DFT results

Q: What does r2SCAN+D3(BJ)-ATM give for CsRb3H4Se4 (P1)?
A: The ⟨ε∞⟩ is 2.855 and the direction-averaged n(0) is 1.690.

Q: What does HSE06 give for TaNbCo6 (P4/mmm)?
A: The calculated band-gap energy is 0.00 eV.

Task: estimate the SevenNet-l3i5 (machine-learned potential) result for La6Zn4AlSn intermetallic (I4/mmm, no. 139).
Answer: average volume per atom 27.6 Å^3/atom

Task: estimate the r2SCAN result for VSn3 (I4/mmm).
Answer: density of states N(E) averaged over approximately EF ± 0.2 eV 0.679 states/eV per atom, mean carrier speed at the Fermi energy 4.714 10⁵ m/s and electron spin polarization in an energy window around EF 39.59 %

Q: What does PET-MAD-S 1.6 (machine-learned potential) give for ordered Cs1.5Rb0.5S (P-4m2, no. 115)?
A: The lowest zone-center optical phonon frequency (negative if imaginary) is 37.97 cm^-1.

Q: What does DD-RSH-CAM give for CsRbCdZn2O4 (Cm, no. 8)?
A: The calculated band-gap energy is 4.07 eV.

Q: What does LDA give for ordered AlAs0.25P0.75 (P3m1, no. 156) (remark: without LO-TO splitting)?
A: The highest-frequency Γ mode without LO–TO splitting is 457 cm^-1.

Task: estimate the PBEsol result for Pb2Zn3CdO6 (lead zinc cadmium oxide) (C2, no. 5).
Answer: calculated band-gap energy 1.42 eV